With r²SCAN, we obtain for w-Al0.67Sc0.33N:Y with Y at 8.33% of cation sites (fully relaxed Al28Sc16Y4N48 supercell, one special quasi-random structure) (remark: not checked against measurements) a lattice parameter a of 3.329 Å and a unit-cell edge c of 5.043 Å. Calculations on polar orthorhombic (Pca21) Hf0.5Zr0.5O2 with La on 6.25% of the cation sites and Ta on 6.25% of the cation sites ((001) film at -2% biaxial strain, one quasi-random Hf14Zr14La2Ta2O64 cell) with r2SCAN+rVV10 (remark: not checked against measurements) yield a lattice parameter a of 5.167 Å, a b-axis lattice constant of 4.977 Å and a unit-cell edge c of 5.171 Å. With r2SCAN+rVV10, we obtain for a perovskite SrHfO3 supercell of 8 formula units with 1 Hf replaced by Al and another 1 by Ta (most favorable arrangement found, cell and ions relaxed, space group P-1, referred to pseudo-cubic axes a ≤ b ≤ c) (remark: not checked against measurements) a lattice parameter a of 4.027 Å, a b-axis length of 4.028 Å, a cell parameter along the c axis of 4.038 Å, a volume per f.u. of 65.50 Å³, an average bond angle at the anions bridging octahedra of 162.1 ° and a greatest deviation of any interaxial angle from 90° of 0.1 °. Calculations on layered hexagonal phase of GaN with an ytterbium cation fraction of 25%, constrained to stay flat (fully relaxed Ga36Yb12N48 supercell, one special quasi-random structure) with LDA (remark: not checked against measurements) yield a lattice parameter a of 3.438 Å and a unit-cell edge c of 4.643 Å.